Q: What does PBEsol give for the (110) surface of Ag3In8Ga (space group P422)?
A: The work function is 4.1 eV.